First-principles data

Calculations on CH3CH(CH3)OH adsorbed on Si-terminated TiSi2(111) (Strukturbericht C54) with optB88-vdW//rev-vdW-DF2 (remark: the same calculation in rev-vdW-DF2 missed its lab check) yield an adsorption energy (negative if bound) of -0.62 eV and a formation energy (against CH4(g), H2O(g) and H2(g)) of 1.50 eV.
With rev-vdW-DF2//r²SCAN+rVV10, we obtain for atomic H adsorbed on hydroxylated monoclinic HfO2(-111), with 2.3 terminal OH, 2.3 bridging OH and 2.3 H2O per nm² (surface concentration 0.76E14 cm-2) (remark: not checked against measurements) an adsorption energy (negative if bound) of -0.59 eV and an adsorption energy (against half a free H2 molecule) of 1.84 eV.
Calculations on Ti(OiPr)4 adsorbed on fluorinated wurtzite ZnO(10-10), with 11.9 F per nm² (molecular adsorption, coverage 0.50 nm⁻²) with rev-vdW-DF2//r²SCAN+rVV10 (remark: not checked against measurements; the surface is metastable, as it has a lower form; a bond of the surface opens) yield an adsorption energy (negative if bound) of -1.96 eV.
With RPBE-D3//r²SCAN+rVV10, we obtain for Ta(OEt)5 adsorbed on hydroxylated α-Al2O3(0001), with 15.3 bridging OH per nm² (molecular adsorption, coverage 0.73 nm⁻²) (remark: not checked against measurements; counts from the monomer, though the vapour can be largely dimers) an adsorption energy (negative if bound) of -1.92 eV.
Calculations on GaMe3 adsorbed on bare GaAs(110) (coverage 0.74 per nm², intact) with RPBE-D3//r²SCAN+rVV10 (remark: the same calculation in r2SCAN+rVV10 missed its lab check; at best metastable, as a reacted form is lower in r2SCAN+rVV10) yield an adsorption energy (negative if bound) of -0.73 eV.
Calculations on AlMe3-adsorbed Ge(111) slab with one Cl atom on each top Ge atom (molecular adsorption, coverage 0.80 nm⁻²) with RPBE-D3//r²SCAN+rVV10 (remark: not checked against measurements; counts from the monomer, though the vapour can be largely dimers) yield an adsorption energy (negative if bound) of -0.34 eV.
With RPBE-D3//r²SCAN+rVV10, we obtain for W(CO)6 over hydroxylated h-La2O3(0001) (hexagonal, 10.0 OH per nm²) (molecular adsorption, coverage 0.83 nm⁻²) (remark: not checked against measurements; one of several forms of this termination; the surface is metastable, as it has a lower form; a bond of the surface opens) an adsorption energy (negative if bound) of -1.13 eV.
Calculations on BuNH2 adsorbed on dried amorphous SiO2, with strained, exposed Si and 1.4 free OH per nm² (molecular adsorption, coverage 0.69 nm⁻²) with r²SCAN+rVV10 (remark: this method missed its lab check; one small patch, and a learned potential made the glass; the surface is metastable, as it has a lower form) yield an adsorption energy (negative if bound) of -2.12 eV.
With ωB97M-V//r²SCAN+rVV10, we obtain for 2,2,6,6-tetramethyl-3,5-heptanedione (enol) adsorbed on β-Si3N4(0001) with 6.0 NH2 and 6.0 NH per nm² (molecular adsorption, coverage 0.67 nm⁻²) (remark: not checked against measurements) an adsorption energy (negative if bound) of -0.79 eV.
With rev-vdW-DF2, we obtain for CHCCHCCCHCHO/Ru(10-11) (remark: this method missed its lab check) an adsorption energy (negative if bound) of -7.68 eV and a formation energy (against CH4(g), H2O(g) and H2(g)) of 6.06 eV.
With r²SCAN+rVV10, we obtain for chlorine adatom on a free-standing MoSe2 monolayer (surface concentration 0.66E14 cm-2) (remark: not checked against measurements) an adsorption energy (negative if bound) of -1.01 eV and an adsorption energy (against half a free Cl2 molecule) of 0.30 eV.
Calculations on 1,3-dimethylimidazol-2-ylidene adsorbed on Si(100)-(2×1), with one Cl on each dimer atom (molecular adsorption, coverage 0.85 nm⁻²) with ωB97M-V//r²SCAN+rVV10 (remark: not checked against measurements; a bond of the surface opens) yield an adsorption energy (negative if bound) of -1.19 eV.
With r²SCAN+rVV10, we obtain for AlMe2Cl adsorbed on the bare In0.5Ga0.5As(110) surface (molecular adsorption, coverage 0.69 nm⁻²) (remark: this method missed its lab check; the alloy is an ordered stand-in; counts from the monomer, though the vapour can be largely dimers) an adsorption energy (negative if bound) of -1.68 eV.
With optB88-vdW//rev-vdW-DF2, we obtain for O2* on the Si-terminated hexagonal MoSi2(10-11) surface (remark: the same calculation in rev-vdW-DF2 missed its lab check) an adsorption energy (negative if bound) of -2.92 eV and a formation energy (against H2O(g) and H2(g)) of 1.85 eV.
With HSE06-D3//r²SCAN+rVV10, we obtain for pyridine adsorbed on fluorinated bixbyite Y2O3(111), with 3.1 bridging F per nm² (molecular adsorption, coverage 0.52 nm⁻²) (remark: not checked against measurements) an adsorption energy (negative if bound) of -1.48 eV.
Calculations on MeOH adsorbed on TiN(111), with a full layer of NH in the places of the next N (molecular adsorption, coverage 1.08 nm⁻²) with vdW-DF2 (remark: not checked against measurements; an idealized termination) yield an adsorption energy (negative if bound) of -0.31 eV.